Simulation summary

Co2Ag2Cu, (001) film, about 11 Å thick (on the ordered crystal's own axes) | HSE06 | theoretical bandgap 0.00 eV
monoclinic Pd2Te2SeS [P21] | LDA | theoretical bandgap 0.00 eV
SrNi4Sn2, slab cut parallel to the (101) plane, around 8 Å in thickness | HISS | theoretical bandgap 0.00 eV
rhombohedral HfSeH2 [R-3m], 2D sheet, thickness of 2 layers | HSE06+D3 | theoretical bandgap 1.39 eV
monoclinic Sc3Au2Ga4 (001) [C2/m], d_slab = 7.3 Å | HSE12s | theoretical bandgap 0.00 eV
tetragonal PtAgCu2 (110) [P4/mmm], d_slab = 3.9 Å | r²SCAN+SOC | theoretical bandgap 0.00 eV
tetragonal In2AlTe4 [I-42m] | HSE06 | theoretical bandgap 0.00 eV
rhombohedral Ca2Pt3Cu [R-3m] | HSE06 | theoretical bandgap 0.00 eV
tetragonal Zr2AuZn (110) [P4/mmm], d_slab = 4.4 Å | HSE06 | theoretical bandgap 0.00 eV
rhombohedral GeBi2S2Te2 [R3m], 2D sheet, 1-layer-thick film | HSE12s | theoretical bandgap 1.20 eV
HfNb2B4 [Immm], (010) surface, 8.3 Å film | r2SCAN | theoretical bandgap 0.00 eV
cubic NbRhCuIn (110) [F-43m], d_slab = 6.7 Å | r²SCAN+rVV10 | theoretical bandgap 0.00 eV
Ga2Sn2Bi [P4/mbm], (100) surface, 12.8 Å film | HSE06 | theoretical bandgap 0.00 eV
cubic Ti2Co6B (111) [Fm-3m], d_slab = 16.7 Å | PBEsol | theoretical bandgap 0.00 eV
hexagonal AuCoS2 (11-20) [P63/mmc], d_slab = 8.3 Å | PBEsol | theoretical bandgap 0.00 eV
cubic Rb2LiAlH6 (110) [Fm-3m], d_slab = 8.4 Å | HSE06 | theoretical bandgap 2.96 eV
orthorhombic Y2Sb (010) [Pnma], d_slab = 8.6 Å | r2SCAN | theoretical bandgap 0.00 eV
monoclinic GeBiSbTe4 [Pm] | GW (G0W0@r²SCAN) | theoretical bandgap 0.45 eV; vs measured: GeBiSbTe4 (trigonal, R-3m): band gap = 0.2 eV
rhombohedral CuCoS2 (11-20) [R-3m], d_slab = 8.3 Å | HSE06 | theoretical bandgap 1.27 eV
rhombohedral Sb4Te3 (11-20) [R-3m], d_slab = 6.5 Å | HSE06 | theoretical bandgap 0.00 eV
tetragonal BaRhIrSn2 (100) [I-4m2], d_slab = 6.7 Å | r²SCAN+SOC | theoretical bandgap 0.00 eV
orthorhombic RaAg2SnSe4 (100) [I222], d_slab = 10.5 Å | HSE06 (remark: doubtful: the cells may differ in a second way, such as a distortion that only some of them made, so their differences needn't come from the stated change) | theoretical bandgap 1.59 eV
BiAsS3 [Pnma], (001) surface, 19.5 Å film | HISS | theoretical bandgap 1.79 eV
LiLaAg2P2, (10-10) film, about 15 Å thick (on the ordered crystal's own axes), with Au for the outermost Ag | mBEEF | theoretical bandgap 0.48 eV
orthorhombic AgPS (100) [Pnma], d_slab = 17.7 Å | HISS | theoretical bandgap 1.14 eV
tetragonal Fr2SnI4 (001) [I4/mmm], d_slab = 9.6 Å | HISS+SOC | theoretical bandgap 1.22 eV
monoclinic La2C2O (010) [C2/c], d_slab = 6.4 Å | HSE06 | theoretical bandgap 0.00 eV
orthorhombic LaCo2Ga5 (010) [Immm], d_slab = 17.1 Å | PBEsol | theoretical bandgap 0.00 eV
tetragonal Pb3Sn2SeTe4 (110) [I4/mmm], d_slab = 6.3 Å | PBEsol | theoretical bandgap 0.47 eV
monoclinic K2PdCd2Cl8 [C2/m] | rev-vdW-DF2 | theoretical bandgap 1.76 eV
monoclinic Ti7Mn2 (001) [C2/m], d_slab = 17.9 Å | PBEsol | theoretical bandgap 0.00 eV
tetragonal La4Zn2O (001) [I4/mmm], d_slab = 21.8 Å | GAM | theoretical bandgap 0.00 eV